{"compound": "3C-SiC", "space_group": "F-43m", "system": "La on Si's site, neutral, 1 unpaired electron, 1e20 defects/cm³", "method": "PBEsol (partly with r2SCAN force constants) + T-matrix and Boltzmann transport", "remark": "the same calculation in r2SCAN missed its lab check; leaves out scattering by the defect's spin or reorientation; from a small supercell, whose images affect the defect strongly; sensitive to a small gap between the defect's levels", "mean defect-induced phonon scattering rate at 2 THz [ns⁻¹]": 62, "mean defect-induced phonon scattering rate at 3 THz [ns⁻¹]": 88, "mean defect-induced phonon scattering rate at 4 THz [ns⁻¹]": 130, "mean defect-induced phonon scattering rate at 6 THz [ns⁻¹]": 68, "mean defect-induced phonon scattering rate at 8 THz [ns⁻¹]": 120, "mean defect-induced phonon scattering rate at 12 THz [ns⁻¹]": 93}